Ca2Zn2As3 (C2/m), p-type conduction by HSE06 with spin–orbit coupling => Seebeck coefficient at 300 K (doping 1e+18 per cm³) 488 μV/K, Seebeck coefficient at 300 K (doping 1e+19 per cm³) 291 μV/K, Seebeck coefficient at 300 K (doping 1e+20 per cm³) 106 μV/K, Seebeck coefficient at 300 K (doping 1e+21 per cm³) 12 μV/K
CuAs3O8 (C2/m), electron carriers by r2SCAN with spin–orbit coupling (remark: The undoped crystal's own electrons and holes change the coefficient by 10 μV/K or more up to 10¹⁹ per cm³ at 300 K, up to 10²⁰ at 600 K and up to 10²⁰ at 900 K, and the second set's often at heavier doping and lower temperature too. Those values hang on the gap, and on giving electrons and holes the same relaxation time. r2SCAN usually makes a gap too narrow. HSE06 gives these bands a gap of 0.96 eV) => Seebeck coefficient at 300 K (doping 1e+18 per cm³) -181 μV/K, Seebeck coefficient at 300 K (doping 1e+19 per cm³) -194 μV/K, Seebeck coefficient at 300 K (doping 1e+20 per cm³) -136 μV/K, Seebeck coefficient at 300 K (doping 1e+21 per cm³) -21 μV/K